Calculated properties

- C9H13Cl2CoNS2 (P-1, triclinic): r2SCAN+rVV10 shifted to the HSE06 gap onset of direct absorption at 1 per μm 3.56 eV, computed onset above band gap 0.05 eV, onset of direct absorption at 10 per μm 5.06 eV, direct absorption at 589 nm 0.00 per μm, efficiency of an ideal solar cell 0.5 μm thick by direct absorption 0.6 %
- K2Te4UY (P2/m, monoclinic): r2SCAN+rVV10 mean electron mass 0.48 m_e
- AtCaO2Sb (Cmcm, orthorhombic): r²SCAN volume 21 Å³/atom
- Ga3La3Zn2 (Cmcm, orthorhombic): r²SCAN mean interband ε2 from 800 to 2500 nm 38
- AuPtSr2 (P21/m, monoclinic): r²SCAN interband ε2 (3 eV) 12, interband ε2 (5 eV) 4.2
- Ag2CaF8 (I422, tetragonal): r²SCAN mean electron mass 3.00 m_e
- CuLaNiZn (R3m, rhombohedral): r²SCAN volume 19 Å³/atom
- Ca8Rh2Au3 (Cmmm): r²SCAN states at Fermi level with spin-orbit coupling 0.36 per eV per atom
- BrISe2 (C2/c, monoclinic): r2SCAN + SOC valence spin splitting 0.00 meV, valence spin splitting coefficient α 0.00 eV Å, conduction spin splitting 0.00 meV, conduction spin splitting coefficient α 0.00 eV Å
- NbWFe4 (F-43m): r²SCAN shear modulus 113 GPa, Young's modulus 287 GPa, Poisson ratio 0.27, density 10.5 g/cm³, hydrostatic bulk modulus 204 GPa, universal anisotropy index 0.03
- RbTiI3 (P1): r2SCAN+U+rVV10 energy of formation -1.3 eV/atom
- CaFe2Si4O12 (C2): r2SCAN+U distance to the next valence band of its spin 0.01 eV
- PPt3Sr (P4/nmm, tetragonal): r²SCAN electrons per atom (filled shells, Pt 5d) 9.0, band centre from the Fermi level (filled shells, Pt 5d) -3.37 eV, electrons per atom (filled shells, P 3p) 3.7, band centre from the Fermi level (filled shells, P 3p) -5.29 eV
- TlBH4 (F-43m): r2SCAN shifted to the HSE06 gap + SOC refractive index at long wavelengths 1.91, electronic permittivity 3.65, refractive index at 589 nm 1.97, Abbe number 21, onset of direct absorption at 1 per μm 4.47 eV, computed onset above band gap 0.04 eV
- LiNPaS (R-3m, rhombohedral): r2SCAN shifted to the HSE06 gap computed onset above band gap 0.00 eV, onset of direct absorption at 10 per μm 0.79 eV, direct absorption at 589 nm 14 per μm, efficiency of an ideal solar cell 0.5 μm thick by direct absorption 23.6 %
- Al4Fe5Ta (P4/mmm, tetragonal): r²SCAN volume 13 Å³/atom